PW91 gives HgMg3Zn2S4Se2 (space group Cm) (remark: doubtful: it includes the strain energy of another functional's geometry) a heat of formation of -1.0 eV atom⁻¹.
DFT (PBE) predicts that Sc2Nb2AuAg (space group Cm) has a heat of formation of -0.1 eV atom⁻¹.